Crystal  Space group  Method  Result
Cu3AsS4  I-42m  r2SCAN meta-GGA  minimum arsenic–sulfur bond distance d_min 2.26 Å; minimum copper–sulfur bond distance d_min 2.27 Å
BaFe2(SeO3)4  P2/c  r²SCAN+U  minimum selenium–oxygen bond distance d_min 1.69 Å; minimum iron–oxygen bond distance d_min 1.99 Å; minimum barium–oxygen bond distance d_min 2.77 Å
Na2Mg2NiH6 (sodium magnesium nickel hydride)  Pnma  r2SCAN meta-GGA  minimum nickel–hydrogen bond distance d_min 1.56 Å; minimum magnesium–hydrogen bond distance d_min 1.98 Å; minimum sodium–hydrogen bond distance d_min 2.28 Å
Ge3Te4  R-3m  r²SCAN+rVV10  minimum germanium–tellurium bond distance d_min 2.78 Å
CuMnO3F  Imma  r2SCAN meta-GGA  minimum copper–oxygen bond distance d_min 1.85 Å; minimum manganese–fluorine bond distance d_min 1.85 Å
Gd2WO6 (gadolinium tungsten oxide)  P212121  r2SCAN meta-GGA  minimum tungsten–oxygen bond distance d_min 1.85 Å; minimum gadolinium–oxygen bond distance d_min 2.26 Å
BaSiN2  Cmce  r2SCAN meta-GGA  minimum silicon–nitrogen bond distance d_min 1.72 Å; minimum barium–nitrogen bond distance d_min 2.80 Å
chalcopyrite copper gallium telluride  -  r²SCAN+rVV10  minimum copper–tellurium bond distance d_min 2.55 Å; minimum gallium–tellurium bond distance d_min 2.64 Å
Ag3F8 (silver fluoride)  P21/c  r2SCAN meta-GGA  minimum silver–fluorine bond distance d_min 1.92 Å
NpS2I2  C2/m  r²SCAN+rVV10  shortest S–S distance 2.05 Å; minimum neptunium–sulfur bond distance d_min 2.75 Å; minimum neptunium–iodine bond distance d_min 3.10 Å
Mn2Se3S  Pm  r²SCAN+rVV10  minimum manganese–sulfur bond distance d_min 2.35 Å; minimum manganese–selenium bond distance d_min 2.47 Å
Tb3Pd7P4 (terbium palladium phosphide)  C2/m  r2SCAN meta-GGA  minimum palladium–phosphorus bond distance d_min 2.43 Å; minimum terbium–phosphorus bond distance d_min 2.94 Å
BiRhS2 (bismuth rhodium sulfide)  P3m1  r²SCAN+rVV10  minimum rhodium–sulfur bond distance d_min 2.34 Å; minimum bismuth–sulfur bond distance d_min 2.66 Å
SrCuSF  P4/nmm  r2SCAN meta-GGA  minimum copper–sulfur bond distance d_min 2.41 Å; minimum strontium–fluorine bond distance d_min 2.45 Å